DFT results

interstitial Zn in amorphous MgSiO3, Fermi level at the middle of the band gap by DFT (r2SCAN) (remark: not checked against measurements; a learned potential made the glass) → q of the most stable charge state 2 e